- ordered Ga0.125Al0.875N (Cm, No. 8), Mo_Al center, atomically ordered alloy, substitution at the 4b Wyckoff site, 4 neighbouring N atoms, average site–N distance 1.89 Å: DFT (r2SCAN) (remark: this charge state isn't settled) Q_Bader(Mo), q = 0 1.53 e, Q_Bader(Mo), q = -1 1.14 e
- bare Cu(111), reaction Zr(NMe2)4 → Zr(NMe2)3* + NMe2* (Zr(NMe2)4 = tetrakis(dimethylamido)zirconium) at a full inhibitor layer of acetic acid (bound by AcOH → C2H3O2* + ½ H2; 6.7 per nm²), 1.48 nm² cell: r2SCAN+rVV10 (remark: not checked against measurements; a surface atom is drawn up, over an unknown barrier; the inhibitors move aside, over an unknown barrier) energy of the adsorbed products relative to the separated reactants 0.40 eV
- amorphous SiBCN with 8% H (modelled as Si28B24N54C8H10), reaction B-N + HF → B-F + H-N of one molecule with one B-N bond, at one 1.45 Å bond picked for a low transition state and for a low product, with the attacked B bonded to 3 N, and the leaving N to 1 H and 2 B at angles of 104° and 118° to the bond: r2SCAN on r2SCAN+rVV10 geometries (remark: barely checked against measurements; the glass is a bond-switching model; this glass's gap and easiest reactions may be those of defects; probably about 0.2 eV too low, to judge by coupled cluster on molecules; the highest of 2 saddles; the attacked bond doesn't fully break) barrier height ΔE‡ relative to the infinitely separated molecule and glass -0.44 eV, activation energy relative to the molecule's lowest-energy state next to the bond 0.13 eV
- vapor-phase elimination of atomic F from FeF(CO) to give Fe(CO): ωB97M-V//ωB97X-D3(BJ) (remark: not checked against measurements; a ground state's spin is unsure) bond dissociation energy (BDE) at 0 K 5.81 eV
- wurtzite AlN with Sr on 4.17% of the cation sites and Hf on 4.17% of the cation sites, stress-free, one quasi-random Al44Sr2Hf2N48 cell: DFT (LDA) (remark: not checked against measurements) cell length a 3.144 angstrom, unit-cell parameter c 4.989 angstrom
- wet-etch reaction in which aqueous F⁻ breaks the Si-Si bond of silicon modeled as a Si(SiH3)2(OH)-SiH3 cluster, associative pathway, 6 additional explicit waters, etchant concentration 1 mol/L: ωB97M-V/SMD//B3LYP-D4 (remark: this method missed its lab check; the change with temperature is unreliable; rough, as its top isn't a saddle) activation free energy at 80 °C (largest rise from the reactants or any earlier minimum) 69.4 kJ/mol, log10(k_Eyring/s⁻¹) per bond at 80 °C with 1 mol/L etchant 2.6
- clean m-HfO2(-111), surface O atom (bonded to 2 Hf, and to Hf of the adsorbate; level with the adsorbate-free surface's top heavy atom) beside intact adsorbed HfCl4, adsorbate coverage of 0.76 per nm²: PBEsol ΔSCF on r2SCAN+rVV10 geometries (remark: its lab check passed, but had no case like this; partly dissociated, with a bond stretched by over 18%) O 1s core-level binding energy (CLBE, from the surface's pre-adsorption vacuum level, aligned to one measured peak) 535.76 eV, O 1s BE shift from the substrate signal 0.11 eV
- gas-phase reaction C6H5NH2 + cyclo[CH2SiH2CH2SiH2] → C6H5NHSiH2CH2SiH2CH3, second reactant: a molecular model of a carbosilane ring of two Si; surface modeled: a low-k organosilicate: r2SCAN-D4//ωB97X-D3(BJ) (remark: not checked against measurements) Δ‡H at 298 K (singlet PES, referenced to separated reactants) 134.6 kJ/mol
- bare β-Ga2O3(010), O atom (in C2H3O2; bonded to C, and to Ga of the surface; one of 2 alike) of reacted acetic acid (split into C2H3O2 (on Ga) and H (on O)), coverage 0.73 per nm²: HSE06 ΔSCF on r2SCAN+rVV10 geometries (remark: its lab check passed, but had no case like this; the surface is metastable, as it has a lower form; other products may be lower) O 1s core-level binding energy (CLBE, from the surface's pre-adsorption vacuum level, aligned to one measured peak) 538.55 eV, O 1s BE shift from the substrate signal 2.26 eV
- NMe3 adsorbed on bare NiSi(010), in the setting Pnma, whose b is the shortest axis, molecular adsorbate, areal density 0.89 nm⁻²: r2SCAN+rVV10 (remark: the thin slab distorts) sum of the net atomic Bader charges over the adsorbate -0.03 e, adsorbate-induced work-function shift, Δφ -1.16 eV
- loss of one Cl atom from adsorbed RhCl(PF3)2 to the Rh(111) surface, leaving Rh(PF3)2* and Cl*, at a NH precoverage of 5.7 per nm², slab area 1.57 × 10⁻¹⁴ cm² per cell: harmonic transition-state theory on r2SCAN+rVV10//rev-vdW-DF2 (remark: the same calculation in rev-vdW-DF2 missed its lab check on clean surfaces' barriers; the slab's lower magnetic state isn't used; may be too fast, as any rise to the separated fragments isn't counted) log10 kf(200 °C) in s⁻¹ 8.4, log10 kf(300 °C) in s⁻¹ 9.2, log10 kf(400 °C) in s⁻¹ 9.7, base-10 logarithm of the reaction probability per incident gas molecule at 300 °C, if not blocked by the layer 0.0
- amorphous Al2O3 with 7.2×10¹⁴ OH/cm², reaction C5H10F3OSi* + H* → C5H11F3OSi at a full inhibitor layer of (dimethylamino)dimethyl(3,3,3-trifluoropropyl)silane (bound by SiMe2(C2H4CF3)(NMe2) + H* → SiC5H10F3* + C2H7N; 1.8 per nm²), 1.11 nm² of surface per supercell: ωB97M-V//r2SCAN+rVV10 (remark: r2SCAN+rVV10 missed its lab check on layers' densities and losses; one patch of a glass that a learned potential made; the slab has a lower form) energy barrier 1.40 eV, reaction energy ΔE, products in the adsorbed state 1.27 eV, ΔE_rxn (separated products) 2.64 eV, E_des of the gaseous product 1.36 eV
- SiH2I2 adsorbed on α-cristobalite SiO2(101) with 2.4 × 10¹⁴ OSiMe3 and 2.4 × 10¹⁴ OH per cm², molecular adsorbate, areal density 0.61 nm⁻²: r2SCAN+rVV10 (remark: not checked against measurements; one of several forms of this termination) adsorption energy (negative if bound) -0.46 eV
- Si-O bond breaking by NH3(aq) in SiO2 modeled as a SiF3-OSi(OH)3 cluster, associative pathway, 3 additional explicit waters, etchant concentration 1 mol/L: ωB97M-V/SMD//B3LYP-D4 (remark: this method missed its lab check) Gibbs free energy change from the separated reactants to the fourth intermediate (an adduct) at 25 °C 5.0 kJ/mol, G(TS5, Si–O cleavage) − G(separated reactants) at 25 °C 15.7 kJ/mol, Gibbs energy ΔG of the post-reactive complex relative to the reactants at infinite separation (25 °C) -0.6 kJ/mol
- amorphous InGaZnO_x (In/Ga/Zn molar ratio 3/1/1), In atom (bonded to 6 O at 2.08 to 2.54 Å), pristine, quenched model 3: DFT (r2SCAN) (remark: such values missed their lab check, which had only other elements; a learned potential made the glass) quadrupole coupling constant C_Q of ¹¹⁵In -204 MHz, asymmetry parameter of the nuclear quadrupole interaction 0.61
- germanium (Ge), S_i center, minimum-energy geometry along the jump path: DD-r2SCAN (remark: the same calculation in r2SCAN missed its lab check) algebraically smallest eigenvalue of Pij, the elastic dipole tensor, in the 0 charge state (positive if the crystal expands) 4.1 eV, intermediate eigenvalue of the elastic dipole tensor in charge state 0 (positive for lattice expansion) 5.9 eV, maximum eigenvalue of the elastic dipole tensor Pij for q = 0 (positive = expansive) 23.7 eV